First-principles data

LAK gives CuAu₅Mg₄ (P4/mmm) (remark: doubtful: it includes the strain energy of another functional's geometry) an energy of formation of -0.4 eV/atom. r²SCAN gives Al₃Ga₂PSb₂As₂ (C2) an energy of formation of -0.4 eV/atom. PET-OMAD-S (machine-learned potential) gives Ga₃AlLi₂Sc₄ (Amm2) an energy of formation of -0.4 eV/atom. LDA predicts that Bi₂Zn₂Ca (P3̄m1) (remark: doubtful: it includes the strain energy of another functional's geometry) has an energy of formation of -0.3 eV/atom. SevenNet-0 (machine-learned potential) gives Mg4Zn4TeSSe6 (Cm) an energy of formation of -0.9 eV/atom. HSE06 predicts that IrCo4Al5 (Cmmm) (remark: doubtful: it includes the strain energy of another functional's geometry) has an energy of formation of -0.6 eV/atom. r2SCAN+D3(BJ)-ATM gives ZnHgSTe (P2) an energy of formation of -0.4 eV/atom. HSE06 gives Cd₂MgSe₃ (C2) an energy of formation of -0.9 eV/atom.